## monoclinic Mg2S3Te3Zn4 [Cm]
vdW-DF-cx results
remark: doubtful: it includes the strain energy of another functional's geometry
ΔEf: -0.76 eV atom⁻¹

## Hf3SnSe2S6 [C2/m]
DFT-PBEsol results
remark: doubtful: it includes the strain energy of another functional's geometry
ΔEf: -1.21 eV atom⁻¹

## low quartz (O2Si)
DFT-PBE results
remark: doubtful: it includes the strain energy of another functional's geometry
ΔEf: -2.68 eV atom⁻¹
experimental value: formation enthalpy = -910.7 kJ/mol (alpha quartz, single crystal, 298.15 K)

## orthorhombic Co3Pd [Imm2]
SevenNet-l3i5 (machine-learned potential) results
ΔEf: 0.06 eV atom⁻¹